First-principles data

rhombohedral Rh4VMg3 in R-3m / GGA-PBEsol / E_form -0.5 eV/atom
Ga5Al2As3Sb4 in Imm2, neutral Al-on-As antisite (next to 1 Al and 3 Ga), 28-atom cell, from the pure elements / LDA (remark: doubtful: it includes the strain energy of another functional's geometry) / formation enthalpy 2.1 eV
orthorhombic La3CaSe4 in Cmmm, substitutional S on the Se site (next to 2 Ca and 4 La), on 1 of 16 sublattice sites / r²SCAN / cell length a 8.604 angstrom / b 12.10 angstrom / length of lattice vector c 4.264 angstrom / average of the 6 shortest interatomic distances from the doping site 2.947 angstrom / relative change in mean atomic volume -0.612 %
GaAlSb2 in P-4m2, neutral Sb vacancy (next to 2 Al and 2 Ga), 48-atom cell, from the pure elements / MACE-MPA-0+D3(BJ) (machine-learned potential) (remark: doubtful) / formation enthalpy 2.5 eV
tetragonal Al4Sc5La in P4/mmm, (101)-oriented surface, thickness t = 13.2 Å / GGA-PBEsol / E_vac − E_F 3.6 eV
hexagonal perovskite Ru2LaBa3O9, substitutional Rh on the Ru site, on 1 of 4 sublattice sites / r2SCANh (remark: doubtful) / calculated largest E_g near the Fermi energy 0.477 eV
monoclinic NbHf4C2N3 in Cm, substitutional Cl on the C site (site 1 of 2), on 1 of 6 sublattice sites / r2SCAN+SOC (remark: doubtful: it includes the strain energy of another functional's geometry) / substitutional energy 3.3 eV
LiNbO3-type ZnTiO3 in R3c, Mo substituting for Zn, 1 in 8 / r²SCAN / cell length a 5.103 angstrom / length of lattice vector c 13.74 angstrom / average of the 6 shortest interatomic distances from the doping site 2.104 angstrom / relative change in mean atomic volume 0.726 %